Computed values

[r2SCAN] Li4FeSbPo2O12 in P1: magnetization M = 0.00 μB per atom
[r2SCAN] Mg2Ir2Sn in C2/c: Ir–Ir nearest-neighbor distance = 2.46 Å, minimum iridium–tin bond distance d_min = 2.59 Å, minimum magnesium–iridium bond distance d_min = 2.75 Å